DFT results

compound	symmetry	case	method	formation energy from the elements [eV/atom]	experiment
K$_{2}$Ir$_{3}$Ge$_{3}$	Cmcm	-	DFT (r2SCAN)	-0.30	-
CrSb$_{2}$O$_{6}$	C2/c	-	r2SCAN+U	-1.85	-
Ca$_{3}$SnO	P6$_{3}$/mmc	-	hybrid DFT (HSE06)	-1.64	-
PbGe7O16	P1	no spin	hybrid DFT (HSE06)	-1.52	-
WRe2N	P-6m2	-	DFT (r2SCAN)	0.02	-
Ba$_{8}$Cu$_{6}$I$_{2}$O$_{15}$	Fm$\bar{3}$m	-	r2SCAN+U	-1.89	-
RbW$_{2}$O$_{4}$F$_{5}$	C2/m	-	HSE06+D3	-2.51	-
Ca$_{2}$Ru$_{2}$Al$_{2}$B	I4/mmm	-	DFT (PBEsol)	-0.43	-
BaY2PdO5	P4/mbm	-	r2SCAN+rVV10	-3.03	-
LiCdBi	F$\bar{4}$3m	-	r2SCAN+rVV10	-0.33	-
CuZn$_{2}$GaTe$_{4}$	I$\bar{4}$2m	-	HSE06+D3	-0.43	-
MgBe$_{2}$N$_{2}$	P6$_{3}$/mmc	-	DFT (r2SCAN)	-1.14	-
LiPd$_{2}$Sn	Fm$\bar{3}$m	-	DFT (r2SCAN)	-0.64	-
MnCo$_{2}$Ir$_{7}$	Pm	-	DFT (r2SCAN)	-0.07	-
Ta7Ni18Pd3	C2/m	-	DFT (r2SCAN)	-0.33	-
W$_{5}$OsSi$_{2}$	P4mm	-	DFT-LDA	-0.08	-
Zn$_{2}$Be$_{3}$Ge$_{2}$Si$_{3}$N$_{10}$	Pmc2$_{1}$	-	hybrid DFT (HSE06)	-0.84	-
BePdCl$_{6}$	P1	-	DFT (r2SCAN)	-0.91	-
Ba$_{24}$RhN$_{7}$F$_{24}$	Cm	-	r2SCANh	-2.86	-
PtInTe	R$\bar{3}$m	-	r2SCAN+rVV10	-0.43	-
AgAu$_{2}$Zn$_{2}$	C2/m	-	DFT (r2SCAN)	-0.16	-
molybdenum monocarbide	P2$_{1}$3	-	DFT (r2SCAN)	0.70	MoC (phase not stated): formation enthalpy = -28.5 kJ/mol (298.15 K)
YAlSi	I4$_{1}$md	-	DFT (r2SCAN)	-0.67	-
CuMg30BSe32	C2	-	HSEsol	-1.31	-